[r2SCAN meta-GGA] SrAg2Tl (space group Fm-3m, No. 225): calculated band gap = 0.00 eV